harmonic transition-state theory on optB88-vdW//rev-vdW-DF2 predicts that Hf(NH)I2* → Hf(NH)I* + I* on Hf/N-terminated HfN(100) (remark: the same calculation in rev-vdW-DF2 missed its lab check on barriers; the program warned about an electronic state) has a lg(k_fwd/s⁻¹) at 200 °C of 10.0, a lg(k_fwd/s⁻¹) at 300 °C of 10.5, a lg(k_fwd/s⁻¹) at 400 °C of 10.8 and a log10 of the reverse rate constant in s⁻¹ at 300 °C, per site at unit coverages of 9.4.
RPBE at r2SCAN's lattice predicts that the (Co_i + C_Si) complex in diamond cubic elemental silicon [Fd-3m] (charge 0, C2v symmetry, local vibrational mode: the 3rd highest of 3 found about its light atoms) (remark: further local modes may be missing) has a harmonic wavenumber for a supercell of 64 lattice sites with single-k-point sampling of 591 1/cm.
DD-PBE0 on r2SCAN+rVV10 geometries predicts that anatase TiO2 with 1 Ga for Ti and 1 P for Ti in 16 formula units (lowest arrangement found, stress-free, space group P1) (remark: not checked against measurements) has a computed energy band gap of 3.6 eV.
r2SCAN+rVV10 gives layered hexagonal (held flat) Al0.75Sc0.25N with In on 4.17% of the cation sites (stress-free, one quasi-random Al34Sc12In2N48 cell) a mean qB(Al) of 2.51 e, a mean qB(Sc) of 1.88 e, a mean qB(In) of 1.65 e and a mean qB(N) of -2.32 e.
r2SCAN-D4//ωB97X-D3(BJ) predicts that the capture of a free electron by vapor-phase YCl3(NH3) with dissociation to YCl3⁻ + NH3 (remark: not checked against measurements) has a thermochemical threshold at 0 K of -0.13 eV.
LAK on r2SCAN geometries gives an In atom (bonded to 5 O at 2.03 to 2.48 Å) in amorphous InGaZnO4 (cooled at 270 K/ps) (defect-free, quenched sample 8) (remark: such values missed their lab check, which had only other elements; a learned potential made the glass) a C_Q (e²qQ/h) of ¹¹⁵In of -219 MHz.
ωB97M-V//ωB97X-D3(BJ) predicts that the gas-phase dissociative electron attachment e⁻ + Cu(CNMe) → Cu + CNMe⁻ (as loosely held pieces) (CNMe: methyl isocyanide) (remark: not checked against measurements) has a thermochemical threshold at 0 K of 0.89 eV.
rev-vdW-DF2 gives the reaction CH3CCH2* → CH3CCH* + H* on Co/Si-terminated CoSi(100) (remark: this method missed its lab check) an intrinsic activation energy of the surface step, from the adsorbed reactant of 1.10 eV.
RPBE + defect scattering theory predicts that Si on Al's site in Al3Ti [I4/mmm] (the 2b Al site, D022 structure) (remark: not checked against measurements) has a direction-averaged residual resistivity per atomic percent in the dilute limit of 2.00 μΩ cm per at.%.
rev-vdW-DF2 predicts that the CHCCHO adsorbate on Cu(111) (remark: this method missed its lab check) has an adsorbate binding energy (negative = attractive) of -1.77 eV and a formation energy E_f with respect to gaseous CH4, H2O and H2 of 5.15 eV.
r2SCAN predicts that an O atom (bonded to 1 In and 3 Zn; to 2 In and 2 Zn without the defect; 3.89 Å from the defect) at interstitial H (charge +1; as a hydroxyl; nearest metals Zn at 2.4 Å, Zn at 2.4 Å, In at 2.6 Å, Zn at 2.8 Å and Zn at 2.9 Å) in amorphous multicomponent oxide with In, Ga and Zn cations in a mole ratio of 3:1:1 (remark: such values missed their lab check; a learned potential made the glass) has a C_Q(¹⁷O) of 4.34 MHz and a quadrupolar asymmetry parameter ηQ of 0.55.
PBEsol on r2SCAN+rVV10 geometries predicts that TiO2 (rutile) ((100) film coherently strained to MoO2, space group C2, axes of the ideal rutile cell) (remark: this method missed its lab check) has an a-axis high-frequency permittivity ε∞ of 6.59, a high-frequency relative permittivity ε∞ in the b direction of 6.96 and an ε^∞_cc of 8.64.
r2SCAN predicts that a Zn atom (bonded to 5 O at 1.95 to 2.47 Å) in amorphous In-Ga-Zn oxide (In:Ga:Zn = 5:1:6) (defect-free, quenched sample 1) (remark: such values missed their lab check; a learned potential made the glass; the sign means little, as η is near 1) has a C_Q (e²qQ/h) of ⁶⁷Zn of -16.3 MHz and a quadrupolar asymmetry parameter ηQ of 0.90.
HSE06 gives wurtzite AlN containing 16.7 at.% antimony relative to total cations (σ = 0, monodomain, single SQS configuration, Al40Sb8N48) (remark: not checked against measurements) a stiffness matrix element C11 of 315 GPa, a stiffness matrix element C12 of 111 GPa, a stiffness matrix element C13 of 97 GPa, a stiffness matrix element C33 of 332 GPa and a stiffness matrix element C44 of 93 GPa.
HSE06 predicts that interstitial P in In3AlAs4 [P-43m] (an ordered alloy) (remark: a lower state may be missing; spin-orbit coupling matters here, and is left out; this method missed its lab check) has a (+1/0) defect level above the top of the valence band of 0.84 eV and a donor ionization energy (+1/0) of 0.20 eV.
RPBE//rev-vdW-DF2 gives dissociation of adsorbed AlH(CH3)2Br into Al(CH3)2Br* and H* on Al-terminated Al3Ta(110) (remark: this method puts whole depositions too far uphill) an energy change of the surface reaction, each species adsorbed on its own of 0.28 eV.